DFT results

Crystal & System & Theory & Shortest bond from adsorbate C to surface Rh [Å] & Longest C-H bond length within the adsorbate [Å] & C-C bond length within the adsorbate [Å] \\
\hline
C2H5(ad) on a Rh(111) slab preloaded with 1.9 acac ligands per nm² & 1.57 nm² cell, acac: acetylacetonate & rev-vdW-DF2 & 2.10 & 1.11 & 1.52 \\